Simulation summary

r2SCAN predicts that a Ga atom (bonded to 5 O; 3.58 Å from the defect) at an O vacancy holding one H (charge -1; as H on metal; the missing O was bonded to 1 In, 1 Ga and 2 Zn; nearest metals Zn at 1.6 Å, Zn at 1.9 Å, Ga at 2.2 Å, In at 2.6 Å and Ga at 3.0 Å) in amorphous InGaZnO4 (cooled at 3 K/ps) (remark: not checked against measurements; a learned potential made the glass; metals trap two of the electrons, and in HSE06 such forms are almost never as stable as charge +1; without the cell's charged background, about 0.2 eV higher per unit of positive charge; with the core hole its sign may differ) has an initial-state contribution to the Ga 1s binding energy shift from the average over Ga atoms in the defect-free film of -0.21 eV and a Ga 1s binding energy shift in the initial-state approximation, relative to the same atom without the defect of 0.17 eV.